Calculated properties

## atomic selenium (one atom) on freestanding 1L 1H-WS2 with one vacancy in the top S sublayer
RPBE-D3(0) on r²SCAN+rVV10 geometries results
remark: r2SCAN+rVV10 missed the one such barrier measured; bonds of the sheet break open; the guest pulls one of the sheet's atoms from its place; the atom probably desorbs more easily than it passes; partly strain, at r2SCAN+rVV10's lattice constant
barrier to pass through the sheet from where it lands (from above): 8.08 eV
barrier to pass through the sheet from where it lands (from below): 4.59 eV

## underdense amorphous InGaZnO4 of density 4.75 g/cm³, Zn atom (bonded to 4 O; 3.02 Å from the defect) at interstitial H (charge +1; as a hydroxyl; nearest metals In at 2.6 Å, In at 2.6 Å, Zn at 2.8 Å, In at 2.8 Å and Zn at 3.0 Å)
r2SCAN meta-GGA results
remark: such values missed their lab check; a learned potential made the glass
quadrupole coupling C_Q of ⁶⁷Zn: -36.3 MHz
field-gradient asymmetry η: 0.49

## neutral Se atom interacting with a neutral Xe atom in vacuum, most stable electronic state found, E = 0 for the dissociated atoms
scalar-relativistic CCSD(T) results
remark: not checked against measurements
interaction energy (2.4 Å apart): 1.025 eV
interaction energy (2.6 Å apart): 0.800 eV
interaction energy (2.8 Å apart): 0.614 eV
interaction energy (3 Å apart): 0.302 eV
interaction energy (3.25 Å apart): 0.110 eV
interaction energy (3.5 Å apart): 0.026 eV

## formation of SiBrI* and an adsorbed iodine atom from SiBrI2* on silicon-terminated C49-type TiSi2(021) (Miller indices for a < c < b)
rev-vdW-DF2 results
remark: this method missed its lab check; the surface itself rearranges; an adsorbate has partly split; further bonds break past the saddle
activation barrier from the adsorbed reactant: 0.15 eV

## a-InGaZnO (In:Ga:Zn = 3:1:2), O atom (bonded to 2 In and 1 Ga; 2.67 Å from the defect) at interstitial H (charge -1; as H on metal; nearest metals Zn at 1.7 Å, In at 1.9 Å, In at 2.8 Å, Zn at 3.0 Å and Zn at 3.2 Å)
LAK on r²SCAN geometries results
remark: such values missed their lab check; a learned potential made the glass; usually not the lowest form at this charge; includes a lasting rearrangement of the glass
quadrupole coupling C_Q of ¹⁷O: 5.20 MHz

## *CH3CC → *CH2CC + *H on the Al/Rh-terminated RhAl(110) facet
optB88-vdW//rev-vdW-DF2 results
remark: the same calculation in rev-vdW-DF2 missed its lab check
activation barrier from the adsorbed reactant: 1.27 eV

## aqueous [Zn(NH3)6]²⁺, octahedral, singlet
ωB97M-V/SMD//B3LYP-D4 with no outer waters results
Wiberg bond order from Zn to ammonia: 0.12

## bare NiSi(010), in the setting Pnma, whose b is the shortest axis, N atom (bonded to 2 C and Si; one of 2 alike) of intact adsorbed SiH(NMe2)3, coverage 0.89 per nm²
r²SCAN on r²SCAN+rVV10 geometries results
remark: the thin slab distorts; the surface is metastable, as it has a lower form; at best metastable, as a reacted form is lower
Bader charge of N (ground state): -1.56 e
range of the initial-state N 1s shifts over the like atoms (highest less lowest): 0.15 eV

## reaction Mo(N(CH3)2)(NH)* → Mo(N(CH3)2)* + NH* on Mo/N-terminated β-Mo2N(001)
harmonic transition-state theory on r²SCAN+rVV10//rev-vdW-DF2 results
remark: the same calculation in rev-vdW-DF2 missed its lab check on barriers
log10 of the forward rate constant in s⁻¹ (200 °C): -2.9
log10 of the forward rate constant in s⁻¹ (300 °C): -0.1
log10 of the forward rate constant in s⁻¹ (400 °C): 1.9
log10 of the backward rate constant in s⁻¹ (300 °C, per site at unit coverages): 7.4

## bare RuAl(110), F atom (in F3Si; bonded to Si; one of 2 alike) of reacted SiF4 (split into F3Si (on Ru) and F (on Al and Ru)), coverage 1.00 per nm²
PBEsol ΔSCF on r²SCAN+rVV10 geometries results
remark: not checked against measurements; other products may be lower
core-level F 1s binding-energy shift (relative to F bonded to Si in gaseous SiF4, after adding the adsorbate-free surface's work function): -4.51 eV

## wurtzite AlN (P63mc), Fe on Al's site, charge -1, 4 unpaired electrons
r2SCAN meta-GGA results
distance from Fe to N (the nearest N): 2.00 Å
stretching force constant between Fe and N (the nearest N): 5.8 eV/Å²
distance from Fe to N (the 2nd to 3rd nearest N): 2.03 Å
stretching force constant between Fe and N (the 2nd to 3rd nearest N): 5.0 eV/Å²
distance from Fe to N (the 4th nearest N): 2.07 Å
stretching force constant between Fe and N (the 4th nearest N): 4.3 eV/Å²

## bixbyite In2O3 (Ia-3), Be on In's site, on the In site with 6 O neighbours at a mean 2.19 Å, net spin 2 μB at charge +1 and 1 μB at charge 0
HSE06 hybrid DFT results
remark: the same atoms are lower as another defect; the carrier changes its orbital on the way; the host also self-traps holes; from an extrapolated curve; such barriers missed their lab check, and real ones can be far lower
classical capture barrier from the configuration-coordinate curves (hole capture at charge 0): 0.00 eV
Marcus capture barrier (hole capture at charge 0): 0.01 eV

## CuInP2S6-type monolayer of CuInP2Se6, uniform polarization reversal at fixed lattice
HSE06 on r²SCAN+rVV10 geometries results
remark: not checked against measurements; not at this method's own saddle
switching barrier: 105.75 meV per 10-atom cell

## (Ca, V)-codoped w-AlN with Ca on 8.33% and V on 4.17% of cation sites, zero stress, one Al42Ca4V2N48 special quasirandom structure (SQS), single-domain
r2SCAN meta-GGA results
remark: the same calculation in r2SCAN+rVV10 missed its lab check
piezoelectric constant d33: 7.1 pm/V
piezoelectric constant d31: -2.8 pm/V
piezoelectric constant d15: -2.8 pm/V
piezoelectric constant d33,f of a clamped film (along c): 4.97 pm/V

## elementary step Ti(CH3)I3* + H* ⟶ TiI3* + CH4* on Al-terminated γ-phase TiAl(110)
harmonic transition-state theory on rev-vdW-DF2 results
remark: this method missed its lab check on barriers
log10 of the forward rate constant in s⁻¹ (200 °C, per site at unit coverages): -2.7
log10 of the forward rate constant in s⁻¹ (300 °C, per site at unit coverages): 0.1
log10 of the forward rate constant in s⁻¹ (400 °C, per site at unit coverages): 2.1
log10 of the backward rate constant in s⁻¹ (300 °C, per site at unit coverages): -2.3

## intermediate of the gas-phase ligand exchange RhCp(CO)2 + AlH3 → RhH(CO)2 + AlH2Cp, singlet, not on the pathway, new bonds present alongside those to be cleaved
PW6B95-D3(BJ)//ωB97X-D3(BJ) results
remark: not checked against measurements
enthalpy at 298 K relative to the separated reactants: -55.2 kJ/mol